Computed values

When BiMgCaCl [R3̄m] is calculated with PBEsol+D3(BJ) (remark: without LO-TO splitting), the highest optical phonon frequency at Γ is 261 cm^-1.

We ran PBEsol on InAl3P2Sb2 [R3m] (+1.5% biaxial strain in the (0001) plane, other dimensions held) (remark: without LO-TO splitting) and found that its highest optical phonon frequency at Γ is 415 cm^-1.